DFT results

Crystal & System & Theory & Remark & Reverse activation barrier from the separately adsorbed products [eV] \\
\hline
the reaction SiH4* → SiH3* + H* on Mo(110) precovered with 8.0 O per nm² & 1.12 nm² cell & RPBE//rev-vdW-DF2 & the layer rearranges into a higher form than its reference, and a lower one may exist; an adsorbed state may be short-lived; the top lies below the separated reactants or products & -0.21 \\